First-principles data

1. sapphire (Al2O3), Hf–vacancy complex (Hf_Al–V_O), charge -1, spin 1, about C1 symmetry, nucleus: O with 4 Al at 1.85 to 2.08 Å, 3.24 Å from the atom with the most spin: r2SCAN on HSE06 geometries (remark: the ground state is unsure; in a test radical the isotropic part was over 25% off the all-electron value) Fermi contact hyperfine coupling a_iso of ¹⁷O -20.9 MHz, A_dip(¹⁷O) (A∥ = A_iso + 2A_dip) -3.09 MHz
2. monoclinic HfO2, Al–Cu complex (Al_Hf–Cu_i), charge +1, spin 1/2, about C1 symmetry, nucleus: O with 1 Cu at 1.92 Å and 3 Hf at 2.12 to 2.18 Å, 1.92 Å from the atom with the most spin: PBEsol on HSE06 geometries Fermi contact hyperfine coupling a_iso of ¹⁷O -23.0 MHz, A_dip(¹⁷O) (A∥ = A_iso + 2A_dip) -16.0 MHz, ¹⁷O nuclear quadrupole coupling e²Qq/h -3.18 MHz, Voronoi atomic spin population ρ 0.094 electrons